| crystal | symmetry | system | theory | remark | result |
|---|---|---|---|---|---|
| tetragonal CoGa3 | P42/mnm | single germanium impurity atom | r2SCAN meta-GGA | it replaces Ga; with a chemical potential of -0.14 eV for the replaced atom | heat of solution from its element 0.50 eV |
| η-AuSn4 | Ccce | single magnesium impurity atom | r2SCAN meta-GGA | it replaces Sn; with a chemical potential of 0.0 eV for the replaced atom | heat of solution from its element -0.68 eV |
| cubic MnGa4 | Im-3m | single vanadium impurity atom | r2SCAN meta-GGA | it replaces Mn; with a chemical potential of -0.7 eV for the replaced atom | heat of solution from its element -0.95 eV |
| tetragonal V3S | P42/nbc | dilute yttrium substituting for vanadium | r2SCAN meta-GGA | with a chemical potential of 0.0 eV for the replaced atom | heat of solution from its element 1.80 eV |
| beta-Mg17Al12 | - | single copper impurity atom | r2SCAN meta-GGA | it replaces Al; with a chemical potential of 0.0 eV for the replaced atom | heat of solution from its element -0.25 eV |
| orthorhombic SrPdIn4 | Cmcm | single copper impurity atom | r2SCAN meta-GGA | it replaces Pd; with a chemical potential of -1.14 eV for the replaced atom | heat of solution from its element 0.04 eV |
| 1T-titanium diselenide | - | single aluminum impurity atom | r²SCAN+rVV10 | it replaces Ti; with a chemical potential of -3.91 eV for the replaced atom | heat of solution from its element -1.97 eV |
| hexagonal Hf3Cu4Si2 | P-62m | single phosphorus impurity atom | r2SCAN meta-GGA | it replaces Si; with a chemical potential of -1.57 eV for the replaced atom | heat of solution from its element -2.29 eV |
| orthorhombic WFeB | Pnma | single manganese impurity atom | r2SCAN meta-GGA | it replaces Fe; with a chemical potential of 0.0 eV for the replaced atom | heat of solution from its element -0.18 eV |
| pentlandite-type Co8RhS8 | - | single copper impurity atom | r2SCAN meta-GGA | it replaces Co; with a chemical potential of 0.0 eV for the replaced atom | heat of solution from its element 0.48 eV |
| tetragonal CaLa2Mg3 | P4/mmm | single copper impurity atom | r2SCAN meta-GGA | it replaces Mg; with a chemical potential of -0.23 eV for the replaced atom | heat of solution from its element 0.02 eV |
| tetragonal perovskite SRO | I4/mcm | single platinum impurity atom | r2SCAN meta-GGA | it replaces Ru; with a chemical potential of -1.12 eV for the replaced atom | heat of solution from its element 1.05 eV |
| D019 WCo3 | - | single copper impurity atom | r2SCAN meta-GGA | it replaces Co; with a chemical potential of 0.0 eV for the replaced atom | heat of solution from its element 0.40 eV |
| alpha-Sn | Fd-3m | dilute Ru solute | r2SCAN meta-GGA | it replaces Sn | heat of solution from its element 2.03 eV; heat of solution at saturation 2.59 eV; change of volume -22.3 Å³ per solute atom |
| monoclinic Ti5MoN6 | C2/m | single sulfur impurity atom | r2SCAN meta-GGA | it replaces N; with a chemical potential of -1.09 eV for the replaced atom | heat of solution from its element 1.46 eV |
| BiTi8O7 | Cmmm | dilute Co solute | r2SCAN meta-GGA | it replaces Bi; with a chemical potential of -0.05 eV for the replaced atom | heat of solution from its element -0.50 eV |
| trigonal Ti6Sn2O | P-3m1 | single silicon impurity atom | r2SCAN meta-GGA | it replaces Sn; with a chemical potential of -1.06 eV for the replaced atom | heat of solution from its element -1.32 eV |
| Zr3V3C | Fd-3m | dilute Hf solute | r2SCAN meta-GGA | it replaces Zr; with a chemical potential of 0.0 eV for the replaced atom | heat of solution from its element -0.07 eV |
| tetragonal LaScSb | I4/mmm | single manganese impurity atom | r²SCAN+rVV10 | it replaces Sb; with a chemical potential of -3.01 eV for the replaced atom | heat of solution from its element 0.50 eV |
| hexagonal Mo2Ga2C | P63/mmc | single silicon impurity atom | r2SCAN meta-GGA | it replaces Ga; with a chemical potential of -0.18 eV for the replaced atom | heat of solution from its element -0.12 eV |
| alpha-zirconium | - | single magnesium impurity atom | r2SCAN meta-GGA | it replaces Zr | heat of solution from its element 0.10 eV; heat of solution at saturation 0.15 eV; change of volume -2.9 Å³ per solute atom; strongest binding with a neighbouring vacancy 0.00 eV |
| monoclinic ordered NiGe0.25Si0.75 | P21/m | single selenium impurity atom | r2SCAN meta-GGA | it replaces Ge; with a chemical potential of 0.0 eV for the replaced atom | heat of solution from its element 0.89 eV |
| Hf5C4N | Immm | dilute Ge solute | r2SCAN meta-GGA | it replaces C; with a chemical potential of -1.92 eV for the replaced atom | heat of solution from its element 1.92 eV |
| trigonal Ti3O | P-31c | single aluminum impurity atom | r2SCAN meta-GGA | it replaces Ti; with a chemical potential of -0.14 eV for the replaced atom | heat of solution from its element 0.50 eV |